E-phase TiNiSi, +1.5% uniaxial strain along [010] by GGA-PBE → largest Si–ligand distance in the first coordination shell 2.652 Å, mean transverse strain ε_trans -0.459 %
LaPt2GeSi (Pmm2), +1.5% biaxial strain in the (100) plane by GGA-PBEsol → largest Si–ligand distance in the first coordination shell 2.514 Å, ε_zz (z normal to the (100) plane) -1.388 %
Zn3Pt3Si2 (zinc platinum silicide) (Pmmm) by GGA-PBEsol → largest Si–ligand distance in the first coordination shell 2.796 Å
orthorhombic tridymite (SiO2) (C2221), -0.5% uniaxial strain along [100] by GGA-PBE → largest Si–ligand distance in the first coordination shell 1.627 Å
ZrPtSi2 (zirconium platinum silicide) (Pmn2_1), +1.2% biaxial strain in the (001) plane by GGA-PBEsol → largest Si–ligand distance in the first coordination shell 2.931 Å, ε_zz (z normal to the (001) plane) -1.051 %
Li6SiMoO8 (Pm), +1.5% biaxial strain in the (001) plane by GGA-PBE → largest Si–ligand distance in the first coordination shell 1.671 Å, ε_zz (z normal to the (001) plane) -0.930 %
In2Si2O7 (C2/m), at 3 GPa by GGA-PBEsol → largest Si–ligand distance in the first coordination shell 1.640 Å, volume strain ε_V -1.806 %
HfTiSi2 (hafnium titanium silicide) (Cmmm), at 5 GPa by GGA-PBEsol → largest Si–ligand distance in the first coordination shell 2.926 Å, volume strain ε_V -3.492 %
PdNi3Sn2Si2 (palladium nickel tin silicide) (Pm), -1.5% biaxial strain in the (001) plane by GGA-PBEsol → largest Si–ligand distance in the first coordination shell 2.474 Å, ε_zz (z normal to the (001) plane) 2.132 %
PdNi3GeSi3 (Pm), -2% uniaxial strain along [010] by GGA-PBE → largest Si–ligand distance in the first coordination shell 2.655 Å, mean transverse strain ε_trans 0.891 %
Pt8GeSi7 (Pm), -1.2% biaxial strain in the (001) plane by GGA-PBE → largest Si–ligand distance in the first coordination shell 2.936 Å, ε_zz (z normal to the (001) plane) 1.270 %
GeSiO4 (C2), -0.75% uniaxial strain along [100] by GGA-PBE → largest Si–ligand distance in the first coordination shell 1.648 Å, mean transverse strain ε_trans 0.208 %
IrNi3Ge2Si2 (Pm), +3% biaxial strain in the (001) plane by GGA-PBE → largest Si–ligand distance in the first coordination shell 2.857 Å, ε_zz (z normal to the (001) plane) -3.181 %
PtPdNi2Si4 (Pm), +0.75% uniaxial strain along [010] by GGA-PBEsol → largest Si–ligand distance in the first coordination shell 2.743 Å, mean transverse strain ε_trans -0.291 %
GeSi2 (Cm), +1.5% uniaxial strain along [001] by GGA-PBE → largest Si–ligand distance in the first coordination shell 2.455 Å, mean transverse strain ε_trans -0.357 %
FeNiSi2 (P21), +2% uniaxial strain along [100] by GGA-PBE → largest Si–ligand distance in the first coordination shell 2.828 Å, mean transverse strain ε_trans -0.552 %
protoenstatite (magnesium metasilicate), +1.2% biaxial strain in the (001) plane by DFT-LDA → largest Si–ligand distance in the first coordination shell 1.668 Å, ε_zz (z normal to the (001) plane) -0.713 %
MnP-type nickel monosilicide (Pnma), at 10 GPa by GGA-PBEsol → largest Si–ligand distance in the first coordination shell 2.614 Å, volume strain ε_V -4.800 %
orthorhombic silicon(IV) selenide (Ibam) by r2SCAN+D3(BJ) → largest Si–ligand distance in the first coordination shell 2.281 Å
TaTi2VSi4 (tantalum titanium vanadium silicide) (Pmm2), at 8 GPa by GGA-PBEsol → largest Si–ligand distance in the first coordination shell 2.845 Å, volume strain ε_V -4.576 %
H2Mg2SiO5 (Imm2), +1% biaxial strain in the (001) plane by r²SCAN → largest Si–ligand distance in the first coordination shell 1.647 Å, ε_zz (z normal to the (001) plane) -0.965 %
GeSi2C2Sn (Cm), -1% uniaxial strain along [001] by GGA-PBEsol → largest Si–ligand distance in the first coordination shell 1.999 Å, mean transverse strain ε_trans 0.376 %
Si2GeO6 (C2), -1.5% biaxial strain in the (001) plane by GGA-PBE → largest Si–ligand distance in the first coordination shell 1.637 Å, ε_zz (z normal to the (001) plane) 0.579 %
SiGe (Amm2), -1.2% biaxial strain in the (100) plane by GGA-PBE → largest Si–ligand distance in the first coordination shell 2.423 Å, ε_zz (z normal to the (100) plane) 0.574 %
Sn2GeSiO8 (Pmmm), -0.8% uniaxial strain along [100] by GGA-PBE → largest Si–ligand distance in the first coordination shell 1.974 Å, mean transverse strain ε_trans 0.304 %
Hf3SiO8 (Immm), +0.8% uniaxial strain along [010] by GGA-PBEsol → largest Si–ligand distance in the first coordination shell 1.910 Å, mean transverse strain ε_trans -0.092 %
SnSi3C4 (Amm2) by GGA-PBE → largest Si–ligand distance in the first coordination shell 2.002 Å
Pt3Ni2Ge2Si3 (Cmmm), at 4 GPa by PBE+D3(BJ) → largest Si–ligand distance in the first coordination shell 2.683 Å, volume strain ε_V -2.847 %
Sc3Co2Si3 (scandium cobalt silicide) (Cmcm) by GGA-PBEsol → largest Si–ligand distance in the first coordination shell 3.018 Å
SnSi6Ge7 (C2), -1% biaxial strain in the (100) plane by GGA-PBEsol → largest Si–ligand distance in the first coordination shell 2.415 Å, ε_zz (z normal to the (100) plane) 0.703 %
TaWCSi (C2/m), +1.2% biaxial strain in the (001) plane by GGA-PBEsol → largest Si–ligand distance in the first coordination shell 2.645 Å, ε_zz (z normal to the (001) plane) -0.709 %
Si3Ge3N8 (Pm), +2.25% biaxial strain in the (010) plane by GGA-PBEsol → largest Si–ligand distance in the first coordination shell 1.793 Å, ε_zz (z normal to the (010) plane) -0.923 %